Crystal, Symmetry, System, Theory, Share of Pb p at the top of a free layer's filled states [%], Share of Te s at the top of a free layer's filled states [%], Share of Te p at the top of a free layer's filled states [%], Share of I s at the bottom of a free layer's empty states [%], Share of I p at the bottom of a free layer's empty states [%], Share of In s at the bottom of a free layer's empty states [%]
Pb2InTe2I, Cmcm, orbitals: I In Pb Te, r²SCAN+rVV10, 11, 3, 53, 5, 0.00, 0.00